Simulation summary

- Ba2NdRuO6 [C2/m, #12]: r²SCAN atomic volume 15 A^3/atom